First-principles data

## amorphous InGaZnO4 cooled from the melt at 270 K/ps, metal with a share of the trapped electrons at an O vacancy (charge 0)
HSE06 ΔSCF on r2SCAN geometries results
remark: not checked against measurements; a learned potential made the glass; some sites aren't minima in HSE06; some sites include a lasting rearrangement of the glass
site-averaged In 3d CLS in 5-fold oxygen coordination (7 sites, site BE minus mean In BE in the defect-free film): -0.24 eV
Zn 2p BE shift vs. the defect-free film's Zn mean (average of 11 Zn sites): 0.13 eV
lowest shift in Zn 2p core-electron binding energy (ΔCEBE) among 11 zinc sites, measured from the zinc mean in the defect-free film: -0.47 eV
maximum ΔEB(Zn 2p) over 11 Zn-occupied sites, referenced to the mean for Zn in the defect-free film: 0.94 eV
site-to-site variation (1σ) in the Zn 2p core-level shift across the 11 sites where the atom in question is Zn: 0.45 eV